{"formula": "BiO4N", "sg": "Aem2", "xc": "r2SCAN+rVV10", "Ps [μC cm⁻²]": 47.5, "upper-bound estimate of the polarization reversal barrier Eb [meV atom⁻¹]": 75.3, "polar double-well depth (upper bound) [meV atom⁻¹]": 75.3, "ideal polarisation reversal field (upper limit) [MV/cm]": 28.5, "nonpolar reference energy per atom above the polar state [meV atom⁻¹]": 75.3}
{"formula": "TaLaSr2N4", "sg": "Pmn2_1", "xc": "r2SCAN", "Ps [μC cm⁻²]": 66.5, "upper-bound estimate of the polarization reversal barrier Eb [meV atom⁻¹]": 130, "polar double-well depth (upper bound) [meV atom⁻¹]": 130, "ideal polarisation reversal field (upper limit) [MV/cm]": 27.9, "nonpolar reference energy per atom above the polar state [meV atom⁻¹]": 130}
{"formula": "MoNa3N3", "sg": "Cc", "xc": "r2SCAN", "Ps [μC cm⁻²]": 8.9, "upper-bound estimate of the polarization reversal barrier Eb [meV atom⁻¹]": 10.8, "polar double-well depth (upper bound) [meV atom⁻¹]": 8.5, "ideal polarisation reversal field (upper limit) [MV/cm]": 46.6, "nonpolar reference energy per atom above the polar state [meV atom⁻¹]": 8.5}
{"formula": "ordered PbZr0.75Ti0.25O3", "sg": "P1", "xc": "r2SCAN", "Ps [μC cm⁻²]": 73.7, "upper-bound estimate of the polarization reversal barrier Eb [meV atom⁻¹]": 13.3, "polar double-well depth (upper bound) [meV atom⁻¹]": 9.6, "ideal polarisation reversal field (upper limit) [MV/cm]": 6.9, "nonpolar reference energy per atom above the polar state [meV atom⁻¹]": 9.6}
{"formula": "Ca3MoN4", "sg": "Pmn21", "xc": "r2SCAN", "Ps [μC cm⁻²]": 65.3, "upper-bound estimate of the polarization reversal barrier Eb [meV atom⁻¹]": 135, "polar double-well depth (upper bound) [meV atom⁻¹]": 135, "ideal polarisation reversal field (upper limit) [MV/cm]": 36.0, "nonpolar reference energy per atom above the polar state [meV atom⁻¹]": 135}
{"formula": "GaLi3F6", "sg": "Pna2_1", "xc": "r2SCAN", "Ps [μC cm⁻²]": 0.0, "upper-bound estimate of the polarization reversal barrier Eb [meV atom⁻¹]": 12.7, "polar double-well depth (upper bound) [meV atom⁻¹]": 12.7, "nonpolar reference energy per atom above the polar state [meV atom⁻¹]": 12.7}
{"formula": "HfHCl3", "sg": "Ima2", "xc": "r2SCAN+rVV10", "Ps [μC cm⁻²]": 19.0, "upper-bound estimate of the polarization reversal barrier Eb [meV atom⁻¹]": 158, "polar double-well depth (upper bound) [meV atom⁻¹]": 51.4, "ideal polarisation reversal field (upper limit) [MV/cm]": 158, "nonpolar reference energy per atom above the polar state [meV atom⁻¹]": 51.4}
{"formula": "BeZnSe2", "sg": "Pna2_1", "xc": "r2SCAN", "Ps [μC cm⁻²]": 63.6, "upper-bound estimate of the polarization reversal barrier Eb [meV atom⁻¹]": 215, "polar double-well depth (upper bound) [meV atom⁻¹]": 215, "ideal polarisation reversal field (upper limit) [MV/cm]": 38.6, "nonpolar reference energy per atom above the polar state [meV atom⁻¹]": 215}
{"formula": "LaF3", "sg": "P63cm", "xc": "r2SCAN", "Ps [μC cm⁻²]": 0.6, "upper-bound estimate of the polarization reversal barrier Eb [meV atom⁻¹]": 0.3, "polar double-well depth (upper bound) [meV atom⁻¹]": -0.3, "nonpolar reference energy per atom above the polar state [meV atom⁻¹]": -0.3}
{"formula": "Sr3GeO5", "sg": "I4cm", "xc": "r2SCAN", "Ps [μC cm⁻²]": 7.3, "upper-bound estimate of the polarization reversal barrier Eb [meV atom⁻¹]": 0.3, "polar double-well depth (upper bound) [meV atom⁻¹]": 0.3, "ideal polarisation reversal field (upper limit) [MV/cm]": 0.7, "nonpolar reference energy per atom above the polar state [meV atom⁻¹]": 0.3}
{"formula": "La4O4S3", "sg": "Amm2", "xc": "r2SCAN", "Ps [μC cm⁻²]": 6.2, "upper-bound estimate of the polarization reversal barrier Eb [meV atom⁻¹]": 25.9, "polar double-well depth (upper bound) [meV atom⁻¹]": 25.9, "ideal polarisation reversal field (upper limit) [MV/cm]": 53.4, "nonpolar reference energy per atom above the polar state [meV atom⁻¹]": 25.9}
{"formula": "Ga4SnO7", "sg": "Pmn21", "xc": "r2SCAN", "Ps [μC cm⁻²]": 111, "upper-bound estimate of the polarization reversal barrier Eb [meV atom⁻¹]": 82.5, "polar double-well depth (upper bound) [meV atom⁻¹]": 58.9, "ideal polarisation reversal field (upper limit) [MV/cm]": 31.8, "nonpolar reference energy per atom above the polar state [meV atom⁻¹]": 58.9}
{"formula": "LiNbO3-type SnZnO3", "xc": "r2SCAN", "Ps [μC cm⁻²]": 55.1, "upper-bound estimate of the polarization reversal barrier Eb [meV atom⁻¹]": 18.3, "polar double-well depth (upper bound) [meV atom⁻¹]": 18.3, "ideal polarisation reversal field (upper limit) [MV/cm]": 7.4, "nonpolar reference energy per atom above the polar state [meV atom⁻¹]": 18.3}
{"formula": "NaZn(OH)3", "sg": "P42bc", "xc": "r2SCAN", "Ps [μC cm⁻²]": 45.3, "upper-bound estimate of the polarization reversal barrier Eb [meV atom⁻¹]": 53.2, "polar double-well depth (upper bound) [meV atom⁻¹]": 53.2, "ideal polarisation reversal field (upper limit) [MV/cm]": 31.0, "nonpolar reference energy per atom above the polar state [meV atom⁻¹]": 53.2}
{"formula": "K6Ge2O7", "sg": "P2_1/c", "xc": "r2SCAN", "Ps [μC cm⁻²]": 0.0}
{"formula": "WCoYNaO6", "sg": "P2_1", "xc": "r2SCAN+U", "Ps [μC cm⁻²]": 20.1, "upper-bound estimate of the polarization reversal barrier Eb [meV atom⁻¹]": 38.0}